Simulation summary

1. Er₂SrO₄ (Pnma): DFT-r2SCAN ε(0) 17
2. Au₂CuPS₄ (P1): DFT-r2SCAN ε(0) 10
3. Ba2Fe2Ti4O13 (C2/m): r2SCAN+U and HSE06 ε(0) 31
4. MgTi4O8 (P1): r2SCAN+U and HSE06 ε(0) 21
5. MgCu₂GeTe₄ (I4̄2m): r2SCAN and r2SCAN+rVV10 ε(0) 14
6. Ag₃SbS₄ (I4̄2m): DFT-r2SCAN ε(0) 11
7. WNiDyNaO₆ (P2₁): r2SCAN+U and HSE06 ε(0) 16
8. Ti₂Mg₃O₇ (Cmc2₁): DFT-r2SCAN ε(0) 45
9. open-framework Si (Si24) (Cmcm): DFT-r2SCAN ε(0) 12; vs measured: Si (Fd-3m): static permittivity = 11.8 (pure)
10. MnSiO₃ clinopyroxene: r2SCAN+U and HSE06 ε(0) 9; vs measured: MnSiO3 (rhodonite, P-1): static permittivity = 7.1 (natural mineral)
11. SrGe₂O₅ (C2/c): DFT-r2SCAN ε(0) 12
12. GaLaSrO₄ (I4mm): DFT-r2SCAN ε(0) 27; vs measured: GaLaSrO4 (tetragonal, I4/mmm): static permittivity = 22 (approximate)
13. Mn₂Ba₂OSe₂F₂ (I4/mmm): r2SCAN and HSE06 ε(0) 18
14. Ca₂BaTe₃ (P3̄m1): r2SCAN and r2SCAN+rVV10 ε(0) 11
15. Bi₂SeS₂ (R3̄m): r2SCAN and r2SCAN+rVV10 ε(0) 58
16. maricite MnNaPO₄: r2SCAN+U and HSE06 ε(0) 15
17. o'-P₂O₅ (Pnma): r2SCAN and r2SCAN+rVV10 ε(0) 6
18. KNdP4O12 (P21): DFT-r2SCAN ε(0) 6
19. CdCs₃I₅ (Pnma): r2SCAN and r2SCAN+rVV10 ε(0) 6
20. Zr3GeO8 (I-42m): DFT-r2SCAN ε(0) 23
21. CrLaOS₂ (Pnma): r2SCAN and PBEsol+U ε(0) 20